Calculated properties

Calculations on Sc3Ir2Sn (P4/mmm, No. 123) with r²SCAN yield an a-axis length of 3.134 Å, a unit-cell parameter c of 11.49 Å, a crystal density of 9.388 g/cm³, a ⟨d_NN⟩ of 2.826 Å and a shortest nearest-neighbor distance of 2.755 Å. With r²SCAN, we obtain for Br substituting for P (site 2 of 5) in BeP2 (C2/c) (1 in 32) an a-axis length of 10.11 Å, a length of lattice vector b of 10.11 Å, a unit-cell parameter c of 7.986 Å, a mean dopant–neighbour distance over the 4 closest atoms of 2.555 Å and a ΔV_atom/V_atom of 1.716 %. With r²SCAN, we obtain for Pb3SnS4 (C2/m, No. 12) an a-axis length of 7.270 Å, a length of lattice vector b of 4.197 Å, a unit-cell parameter c of 13.92 Å, a crystal density of 6.897 g/cm³, a ⟨d_NN⟩ of 2.959 Å and an average bond length from S to its 6 closest atoms of 2.968 Å. Calculations on Ta3CN2 (P-6m2) with r²SCAN yield an a-axis length of 2.972 Å and a unit-cell parameter c of 17.25 Å. With r²SCAN, we obtain for ordered Y3Sc0.5Al0.5N4 (P2/m, No. 10) an a-axis length of 5.856 Å, a length of lattice vector b of 3.361 Å and a unit-cell parameter c of 11.11 Å. With r²SCAN, we obtain for I substituting for Se in Cu3PSe4 (P-43m) (1 in 16) an a-axis length of 5.525 Å, a mean dopant–neighbour distance over the 4 closest atoms of 2.747 Å and a ΔV_atom/V_atom of 2.764 %. Calculations on V3Pd4 (P6/mmm) with r²SCAN yield an a-axis length of 4.801 Å and a unit-cell parameter c of 4.935 Å. Calculations on Y5PtZn4 (P4/mmm, No. 123) with r²SCAN yield an a-axis length of 3.559 Å, a unit-cell parameter c of 17.61 Å, a crystal density of 6.712 g/cm³, a ⟨d_NN⟩ of 3.053 Å and a shortest nearest-neighbor distance of 3.016 Å. Calculations on a Se-on-Ru substitution in Ba2LaRuO6 (R-3, No. 148) (1 in 4) with r²SCAN (remark: not the ground state) yield an a-axis length of 6.049 Å, a unit-cell parameter c of 14.68 Å, a mean dopant–neighbour distance over the 6 closest atoms of 1.828 Å and a ΔV_atom/V_atom of -1.160 %. With PBEsol, we obtain for Pu2Ni2In (P4/mbm, No. 127) (remark: not the ground state) an a-axis length of 7.092 Å, a unit-cell parameter c of 3.752 Å, a crystal density of 12.68 g/cm³, a ⟨d_NN⟩ of 2.672 Å and a shortest nearest-neighbor distance of 2.511 Å. Calculations on CoAu3Al6 (P3m1, No. 156) with r²SCAN yield an a-axis length of 4.238 Å, a unit-cell parameter c of 10.46 Å, a crystal density of 8.284 g/cm³, a ⟨d_NN⟩ of 2.488 Å and a shortest nearest-neighbor distance of 2.360 Å. Calculations on Mg2Pt9Ni (P4/mmm) with r²SCAN yield an a-axis length of 3.894 Å and a unit-cell parameter c of 11.72 Å. With r²SCAN, we obtain for an Ir-on-Rh substitution (14-fold site) in Rh3NiAl4 (P4/mmm, No. 123) (1 in 12) an a-axis length of 2.970 Å, a unit-cell parameter c of 11.67 Å, a mean dopant–neighbour distance over the 14 closest atoms of 2.741 Å and a ΔV_atom/V_atom of 0.080 %. Calculations on InGa2Sn (P4/nmm, No. 129) with PBEsol yield an a-axis length of 4.914 Å, a unit-cell parameter c of 7.394 Å, a crystal density of 6.936 g/cm³, a ⟨d_NN⟩ of 3.009 Å and a shortest nearest-neighbor distance of 2.939 Å. With r²SCAN, we obtain for a Sn-on-Sb substitution in Sr2SbBr (R-3m, No. 166) (1 in 7) an a-axis length of 4.791 Å, a unit-cell parameter c of 22.43 Å, a mean dopant–neighbour distance over the 6 closest atoms of 3.275 Å and a ΔV_atom/V_atom of 0.164 %. With r²SCAN, we obtain for Cl substituting for S (site 2 of 3) in Mg2Pb4S3Se3 (P1) (1 in 6) an a-axis length of 4.064 Å, a length of lattice vector b of 6.981 Å, a unit-cell parameter c of 11.37 Å, a mean dopant–neighbour distance over the 6 closest atoms of 3.112 Å and a ΔV_atom/V_atom of 0.720 %. Calculations on PdCo2Ge2 (P4/mbm, No. 127) with r²SCAN yield an a-axis length of 6.825 Å, a unit-cell parameter c of 2.718 Å, a crystal density of 9.694 g/cm³, a ⟨d_NN⟩ of 2.440 Å and a shortest nearest-neighbor distance of 2.406 Å. Calculations on a Zn-on-In substitution in InBiO4 (P2/c, No. 13) (1 in 4) with r²SCAN yield an a-axis length of 4.846 Å, a length of lattice vector b of 5.942 Å, a unit-cell parameter c of 5.383 Å, a mean dopant–neighbour distance over the 6 closest atoms of 2.094 Å and a ΔV_atom/V_atom of -1.073 %. With r²SCAN, we obtain for TiMoN2 (P-3m1, No. 164) an a-axis length of 2.862 Å and a unit-cell parameter c of 5.544 Å. With r²SCAN, we obtain for a sheet of SiBiTe3 an a-axis length of 7.333 Å and a distance between the outermost atomic planes of 3.976 Å. Calculations on a Hf-on-Ti substitution (8-fold site) in Cs4Ti3S14 (C2/c, No. 15) (1 in 6) with r²SCAN yield an a-axis length of 21.75 Å, a length of lattice vector b of 8.523 Å, a unit-cell parameter c of 14.04 Å, a mean dopant–neighbour distance over the 8 closest atoms of 2.609 Å and a ΔV_atom/V_atom of 0.913 %. With r²SCAN, we obtain for MnFePt2Ni4 (C2/m) an a-axis length of 5.414 Å, a length of lattice vector b of 5.414 Å and a unit-cell parameter c of 7.335 Å. With r²SCAN, we obtain for MgPt5Sn (P4/mmm) an a-axis length of 3.923 Å and a unit-cell parameter c of 7.745 Å. Calculations on an Y-on-Sc substitution in ScVO4 (C2/c, No. 15) (1 in 4) with r²SCAN yield an a-axis length of 6.938 Å, a length of lattice vector b of 10.78 Å, a unit-cell parameter c of 4.905 Å, a mean dopant–neighbour distance over the 8 closest atoms of 2.328 Å and a ΔV_atom/V_atom of 3.129 %. Calculations on Au substituting for Ni (site 4 of 4) in Ni9Sn2Sb (P4/mmm) (1 in 36) with r²SCAN yield an a-axis length of 3.701 Å, a unit-cell parameter c of 11.14 Å, a mean dopant–neighbour distance over the 12 closest atoms of 2.691 Å and a ΔV_atom/V_atom of 1.446 %. With PBEsol, we obtain for a Ga-on-Co substitution (next to 6 Al and 6 Co) in TiCo2Al2 (R3m, No. 160) (1 in 14) an a-axis length of 2.741 Å, a unit-cell parameter c of 30.38 Å, a mean dopant–neighbour distance over the 12 closest atoms of 2.659 Å and a ΔV_atom/V_atom of 1.276 %. With PBEsol, we obtain for HgS (Cm, No. 8) an a-axis length of 7.211 Å, a length of lattice vector b of 4.166 Å, a unit-cell parameter c of 20.55 Å, a crystal density of 7.563 g/cm³, a ⟨d_NN⟩ of 2.548 Å and an average bond length from Hg to its 4 closest atoms of 2.550 Å. In experiments on HgS (phase not stated), the density is 8.1 g/cm³ (given as specific gravity). With r²SCAN, we obtain for ordered LaPd2In0.5Al1.5 (C222, No. 21) an a-axis length of 6.196 Å, a length of lattice vector b of 6.523 Å and a unit-cell parameter c of 10.13 Å. With r²SCAN, we obtain for an I-on-S substitution in Ag2CdSiS2Se2 (Fmm2, No. 42) (1 in 8) an a-axis length of 8.146 Å, a length of lattice vector b of 8.313 Å, a unit-cell parameter c of 11.73 Å, an average distance from the dopant atom to the nearest neighboring atom of 2.675 Å and a ΔV_atom/V_atom of 3.659 %. With r²SCAN, we obtain for Ru substituting for Si in C40 CrSi2 (P6222) (1 in 18) an a-axis length of 4.413 Å, a unit-cell parameter c of 6.284 Å, a mean dopant–neighbour distance over the 10 closest atoms of 2.531 Å and a ΔV_atom/V_atom of 1.653 %. With HSE06, we obtain for a Sn-on-Sb substitution in Ra2MgSb2 (Ibam, No. 72) (1 in 12) an a-axis length of 7.615 Å, a length of lattice vector b of 14.72 Å, a unit-cell parameter c of 7.215 Å, a mean dopant–neighbour distance over the 2 closest atoms of 2.929 Å and a ΔV_atom/V_atom of 0.436 %. With PBEsol, we obtain for In2Sn (C2/m, No. 12) an a-axis length of 10.36 Å, a length of lattice vector b of 4.619 Å, a unit-cell parameter c of 6.765 Å, a crystal density of 7.431 g/cm³, a ⟨d_NN⟩ of 3.259 Å and a β angle of the conventional unit cell of 105.8 degrees.